DFT results

[r2SCAN+D3(BJ)] Al3In5O12 [No. 44] (remark: doubtful: it includes the strain energy of another functional's geometry): ΔE_mix vs. P63/mmc Al2O3 and P63/mmc In2O3 = 143.9 meV atom⁻¹